Simulation summary

Crystal  Symmetry  System  Method  Remark  Result  measured
calcium magnesium antimonide CaMgSb  I4/mmm  substitutional scandium on the calcium site (Sc_Ca), 1 out of 18  HSE06  -  ΔE_sub 0.45 eV  -
copper zinc tin selenide Cu2ZnSnSe4  I-42m  -  r2SCAN+D3(BJ)-ATM  -  calculated largest energy gap near the Fermi level 0.315 eV; calculated ε(lowest unoccupied) − ε(highest occupied) 0.000 eV  Cu2ZnSnSe4 (kesterite): band gap = 1.0 eV (direct)
ordered HfS1.5Se0.5  P21/m  -  MGGAC  -  orientationally averaged effective hole mass (harmonic average) 0.372 m0  -
Pd6NiCu  C2/m  neutral Pd-on-Cu antisite, 32-atom cell  r2SCAN  -  average outward movement of the atoms coordinating the defect site 0.029 angstrom; displacement d_max of the most displaced host atom 0.035 angstrom  -
Cr-Fe-Co-Al compound CrFeCo4Al2  R-3m  -  PBEsol  -  maximum spin magnetic moment on a single atom 2.681 μ_B  -
sodium lithium zinc telluride NaLiZnTe2  P3m1  (11-20) slab, t_film = 6.6 Å  LDA  doubtful: it includes the strain energy of another functional's geometry  surface energy σ 0.38 J/m^2  -
Ag-Al compound AgAl7  R-3m  -  LDA  -  mean density of states in a window of roughly ±0.2 eV centred on E_F 0.381 states/eV per atom  -
yttrium niobium boride YNb2B6  P6/mmm  -  PBEsol  -  formation energy -0.77 eV atom⁻¹  -
AuAsTe  C2/m  -  PBEsol  -  mean density of states in a window of roughly ±0.2 eV centred on E_F 0.309 states/eV per atom  -
NbWAl6  C2/m  -  r2SCAN  -  minimum atomic pair distance r_min 2.667 angstrom  -
filled skutterudite LaRu4As12  -  substitutional iridium on the ruthenium site (Ir_Ru), 1 out of 8  SevenNet-l3i5 (machine-learned potential)  -  ΔE_sub -0.41 eV  -
Ba-Ni-Au compound Ba6NiAu  P-31c  -  MACE-MPA-0 (machine-learned potential)  -  formation energy -0.19 eV atom⁻¹  -